{"compound": "delta′-NbN", "space_group": "P63/mmc", "system": "F substituting for N, 5.56% F", "method": "PBEsol+DMFT", "maximum dynamically screened moment of a d shell in the paramagnetic state [μB]": 0.089, "largest instantaneous d-shell magnetic moment [μB]": 1.573}
{"compound": "VFe2S4", "space_group": "Cm", "method": "PBEsol+DMFT", "maximum dynamically screened moment of a d shell in the paramagnetic state [μB]": 0.451, "largest instantaneous d-shell magnetic moment [μB]": 1.871, "mass enhancement m*/m": 1.564}